Simulation summary

r2SCAN meta-GGA gives a Ga atom (bonded to 4 O; 1.83 Å from the defect) at an O vacancy holding one H (charge +1; as H on metal; the missing O was bonded to 2 Ga and 1 Zn; nearest metals Ga at 1.8 Å, Ga at 2.0 Å, Zn at 2.7 Å, Zn at 2.9 Å and Zn at 3.2 Å) in amorphous InGaZnO4 generated with a cooling rate of 3 K/ps (remark: such values missed their lab check; a learned potential made the glass) a gallium-71 quadrupolar coupling C_Q of 26.8 MHz and a quadrupole asymmetry parameter η of 0.46.
r2SCAN meta-GGA predicts that a Ga atom (bonded to 4 O at 1.86 to 1.94 Å) in a-InGaZnO (In:Ga:Zn = 1:1:2) (undefected host, quenched structure no. 3) (remark: such values missed their lab check; a learned potential made the glass) has a gallium-71 quadrupolar coupling C_Q of -15.5 MHz and a quadrupole asymmetry parameter η of 0.33.
HSE06 on r2SCAN geometries gives a Ga atom (bonded to 4 O; 2.82 Å from the defect) at interstitial H (charge -1; as a hydroxyl; nearest metals Zn at 2.4 Å, Zn at 2.4 Å, Ga at 2.5 Å, Zn at 2.6 Å and Ga at 2.8 Å) in a-InGaZnO (In:Ga:Zn = 4:2:3) (remark: such values missed their lab check; a learned potential made the glass; it may ionize in a larger cell; metals trap two of the electrons, and in HSE06 such forms are almost never as stable as charge +1) a gallium-71 quadrupolar coupling C_Q of -18.5 MHz.
HSE06 on r2SCAN geometries gives a Ga atom (bonded to 4 O; 3.96 Å from the defect) at an O vacancy (charge 0; the missing O was bonded to 3 Ga; nearest metals Ga at 1.3 Å, Ga at 1.7 Å, Ga at 2.4 Å, Ga at 3.3 Å and Ga at 3.7 Å) in a-Ga2O3 (remark: such values missed their lab check; a learned potential made the glass) a gallium-71 quadrupolar coupling C_Q of 23.5 MHz.
r2SCAN meta-GGA predicts that a Ga atom (bonded to 4 O; 3.91 Å from the defect) at interstitial H (charge -1; as a hydroxyl; nearest metals Ga at 2.4 Å, In at 2.5 Å, Ga at 3.0 Å, In at 3.3 Å and Ga at 3.3 Å) in a-InGaZnO (In:Ga:Zn = 1:2:1) (remark: such values missed their lab check; a learned potential made the glass; metals trap two of the electrons, and in HSE06 such forms are almost never as stable as charge +1; includes a lasting rearrangement of the glass; the sign means little, as η is near 1) has a gallium-71 quadrupolar coupling C_Q of 14.6 MHz and a quadrupole asymmetry parameter η of 0.95.
LAK on r2SCAN geometries gives a Ga atom (bonded to 5 O at 1.88 to 2.11 Å) in a-InGaZnO (In:Ga:Zn = 4:1:1) (undefected host, quenched structure no. 3) (remark: such values missed their lab check; a learned potential made the glass; the sign means little, as η is near 1) a gallium-71 quadrupolar coupling C_Q of -6.2 MHz.
r2SCAN with semicore states predicts that a Ga atom (bonded to 4 O at 1.81 to 1.89 Å) in a-InGaZnO (In:Ga:Zn = 3:1:2) (undefected host, quenched structure no. 6) (remark: such values missed their lab check; a learned potential made the glass) has a gallium-71 quadrupolar coupling C_Q of -18.1 MHz.
r2SCAN with semicore states predicts that a Ga atom (bonded to 4 O at 1.85 to 1.90 Å) in a-InGaZnO (In:Ga:Zn = 1:3:6) (undefected host, quenched structure no. 4) (remark: such values missed their lab check; a learned potential made the glass) has a gallium-71 quadrupolar coupling C_Q of 25.2 MHz.